First-principles data

formula & symmetry & method & net spin moment [μ_B/atom] \\
\hline
InGaBi2 & I-42d & r²SCAN+rVV10 & 0.00 \\
YAsO$_{3}$ & #160 & DFT-r2SCAN & 0.00 \\